{"compound": "hydroxylated m-ZrO2(-111) at a bridging OH coverage of 4.5 nm⁻²", "system": "N atom (in C9H17N2O3Zr; bonded to 2 C and Zr, and to Zr of the surface; one of 2 alike) of the adsorbed product of the step O-Zr(C5H5)(NMe2)2* + O3 → O-Zr(NMe2)2(C5H5O3)* (earlier: ZrCp(NMe2)3 binds at O-H and loses NMe2 as HNMe2), coverage 0.75 per nm²", "method": "HSE06 ΔSCF on r²SCAN+rVV10 geometries", "remark": "not checked against measurements; the product may have lower forms", "ΔEB(N 1s) referenced to the mean of 3 N atoms bonded to 2 C and Zr in gas-phase CpZr(NMe2)3 [eV]": -0.13}
{"compound": "a-HfO2 with F coverage of 6.7 nm⁻²", "system": "N atom (bonded to 2 H and N, and to Hf of the surface; one of 2 alike) of intact adsorbed N2H4, coverage 0.84 per nm²", "method": "PBEsol ΔSCF on r²SCAN+rVV10 geometries", "remark": "not checked against measurements; one small patch, and a learned potential made the glass; the surface is metastable, as it has a lower form; a bond of the surface opens", "ΔEB(N 1s) relative to N coordinated by 2 H and one N in N2H4 gas [eV]": 1.41}